When Ta2Nb5Sn in I4/mmm, No. 139 is calculated with r²SCAN, the hyperbolic spectral bandwidth Δ(ħω) is 0.00 eV and the average interband contribution to Im(ε) in the 800–2500 nm range is 52. When Mg4VPt15 in P4/mmm, No. 123 is calculated with r²SCAN, the atomic volume is 15.0 Å3/atom. We ran HSE06 on Pb3Se2At2 in C2/m and found that its calculated band gap Eg is 1.54 eV. When Ca2Rh3Pt in R-3m, No. 166 is calculated with r²SCAN, the D(EF) with spin-orbit interaction is 0.72 per eV per atom and the cohesive energy with SOC is 4.80 eV atom⁻¹. We ran r²SCAN on Mg4PtSn in C2/c, No. 15 and found that its intensity reflection coefficient at 450 nm is 65 %, its intensity reflection coefficient at 550 nm is 64 %, its intensity reflection coefficient at 633 nm is 65 % and its intensity reflection coefficient at 650 nm is 65 %. We ran r2SCAN+rVV10 on Lu2GeBr2 in R-3m, No. 166 and found that its band center ε_4p − E_VBM of occupied Ge states is -1.60 eV, its per-atom electron population of the occupied Br(4p) states is 5.3 and its band center ε_4p − E_VBM of occupied Br states is -4.69 eV. We ran r²SCAN on CaAu2InGa in P4/nmm and found that its Ca 3d partial density of states at the Fermi level per eV per Ca atom is 0.39, its Au 5d partial density of states at the Fermi level per eV per Au atom is 0.087, its In 5s partial density of states at the Fermi level per eV per In atom is 0.055, its In 5p partial density of states at the Fermi level per eV per In atom is 0.67, its Ga 4s partial density of states at the Fermi level per eV per Ga atom is 0.047 and its Ga 4p partial density of states at the Fermi level per eV per Ga atom is 0.41. We ran r2SCAN+U on MgCo3(P2O7)2 in P21/c and found that its EFG tensor eigenvalue Vzz for Mg is 2.26 ×10²¹ V/m², its (Vxx − Vyy)/Vzz at the Mg site is 0.05, its magnitude of the Mg quadrupole coupling constant is 10.9 MHz and its highest zero-field quadrupole resonance frequency of the Mg nuclei is 3.26 MHz.